First-principles data

zinc-blende silicon carbide, B_C center, 3C polytype, charge 0, spin 1/2, about C1 symmetry, nucleus: C with 4 Si at 1.88 to 1.90 Å, 3.14 Å from the atom with the most spin by HSE -> isotropic ¹³C hyperfine coupling a 10.1 MHz, axial ¹³C hyperfine coupling b (A∥ = a + 2b) 5.72 MHz, net spin on the atom (in its Voronoi cell) 0.051 electrons, net s spin on the atom (in its PAW sphere) 0.002 electrons, net p spin on the atom (in its PAW sphere) 0.030 electrons
carbon (#227), O_C center, charge -1, spin 1/2, about Cs symmetry, nucleus: C with 3 C at 1.46 to 1.48 Å, 2.94 Å from the atom with the most spin by PBEsol on HSE06 geometries -> isotropic ¹³C hyperfine coupling a 80.3 MHz, axial ¹³C hyperfine coupling b (A∥ = a + 2b) 30.5 MHz, net spin on the atom (in its Voronoi cell) 0.260 electrons